Formula	Space group	System	Method	Remark	Result
diffusion of Sb along the fcc Cu Σ5 (310)[001] symmetric tilt GB	-	-	r2SCAN	this method missed its lab check	E_seg relative to the most stable bulk Cu site (negative = bound) -1.00 eV
H2O + SiF(OH)2(NHSiH3) → SiH3(NH2) + SiF(OH)3 (in water)	-	1 M undissociated species in pure water, implicit solvent only	LC-ωPBE-D3(BJ)/SMD//B3LYP-D4	checked against only a few measurements	free-energy change ΔG from reactants to products at 25 °C -32.1 kJ mol⁻¹
amorphous HfO2 with 6.7 OH/nm²	-	reaction O-H* + SiMe2(NMe2)2 → O-SiMe2(NMe2)* + HNMe2 (SiMe2(NMe2)2 = bis(dimethylamino)dimethylsilane), 1.19 nm² supercell	rev-vdW-DF2//r2SCAN+rVV10	not checked against measurements; one patch of a glass that a learned potential made; other bonds change too	ΔE, separated reactants → separated products -0.75 eV; desorption energy of the gaseous by-product 0.44 eV
tungsten vacancy on the (111) face of body-centered cubic tungsten	-	larger supercell (135 sites), unreconstructed surface	r2SCAN	not checked against measurements; this ideal face wouldn't be stable in equilibrium	formation energy relative to the bulk 0.69 eV
Si44N62H26 model of a-SiN:H with 20% hydrogen content	-	one Ne atom, diffusion bottleneck in one simulation cell, ring of 9 Si + 9 N, center 1.67 Å from the nearest unperturbed host atom, closest contact d(Ne–H) = 2.04 Å	r2SCAN on r2SCAN+rVV10 geometries	not checked against measurements; the glass is a bond-switching model	Ea for permeation (highest transition state on the easiest route through the glass vs. the free gas) 0.58 eV; diffusion activation energy ED (maximum along the most favourable pathway through the glass, measured from the most stable site) 0.64 eV
NbS2Sn	P6_3/mmc, hexagonal	geometry optimized at the r²SCAN level	r2SCAN	-	areal ballistic conductance for transport normal to the (0001) plane 0.101 ×10¹⁵ S/m²; areal ballistic conductance for transport normal to the (10-10) plane 0.382 ×10¹⁵ S/m²; areal ballistic conductance for transport normal to the (11-20) plane 0.364 ×10¹⁵ S/m²; areal ballistic conductance for transport normal to the (10-11) plane 0.381 ×10¹⁵ S/m²
cleavage of the PF2–F bond in gas-phase PF3	-	-	ωB97M-V//ωB97X-D3(BJ)	not checked against measurements	bond dissociation energy D_0 5.65 eV
amorphous SiO2 with 4.1 OH/nm²	-	reaction O-H* + SiMe(NMe2)3 → O-SiMe(NMe2)2* + HNMe2 (SiMe(NMe2)3 = tris(dimethylamino)(methyl)silane), 1.45 nm² supercell	r2SCAN+rVV10	not checked against measurements; one patch of a glass that a learned potential made; the slab has a lower form	energy of the adsorbed products relative to the separated reactants -1.58 eV; ΔE, separated reactants → separated products -1.30 eV; desorption energy of the gaseous by-product 0.29 eV
Pd	Fm-3m, cubic	migration of the oxygen interstitial, P_H2O = P_H2 = 1 bar, hypothetical dilute solution with compound formation suppressed	r2SCAN + harmonic transition-state theory	this method missed its lab check on diffusivities; run without spin, though r2SCAN would give the crystal moments	log₁₀ of the permeability Φ (atoms m⁻¹ s⁻¹) at 100 °C -28.1; log₁₀ of the permeability Φ (atoms m⁻¹ s⁻¹) at 400 °C -6.4; log₁₀ of the permeability Φ (atoms m⁻¹ s⁻¹) at 800 °C 3.8
beta-Si3N4	P63/m	vacancy of N next to a vacancy of Si, charge -1, on the N site with 3 Si at 1.73 Å and the N site with 3 Si at 1.73 to 1.74 Å	r2SCAN	the vacancy's electrons may be shared out unevenly	Bader charge on a single N atom at 2.6 Å from the defect centre -2.29 e; Bader charge on a single Si atom at 2.7 Å from the defect centre 2.23 e; Bader charge on a single N atom at 3.0 Å from the defect centre -2.31 e; N QTAIM charge (single atom, 3.3 Å from the defect centre, lower-valued of 2 site types there) -2.32 e; q_Bader(N) for one atom 3.3 Å from the defect center (higher of 2 distinct values at this distance) -1.56 e; Si QTAIM charge (single atom, 3.4 Å from the defect centre, lower-valued of 2 site types there) 2.36 e
polar orthorhombic (Pca21) Hf0.5Zr0.5O2 with Sr on 3.12% of the cation sites and compensating vacancies on 1.56% of the O sites	-	(111) film at -3% biaxial strain, one quasi-random Zr16Hf15SrO63 cell, single domain, axis 1 the long one and 3 along the polarization as counted from fluorite	r2SCAN	not checked against measurements	piezoelectric constant e33 -2.25 C/m²; piezoelectric constant e31 -1.26 C/m²; piezoelectric constant e32 -2.17 C/m²; piezoelectric constant e15 -0.15 C/m²; piezoelectric constant e24 0.74 C/m²
Rh	Fm-3m, cubic	under [210] uniaxial tensile stress	PBEsol	-	σ_true (tension, ε = 1%) 4.00 GPa; σ_true (tension, ε = 2.5%) 9.43 GPa; σ_true (tension, ε = 5%) 16.9 GPa; σ_true (tension, ε = 7.5%) 22.0 GPa; σ_true (tension, ε = 8.8%) 23.4 GPa; σ_true (tension, ε = 10%) 24.1 GPa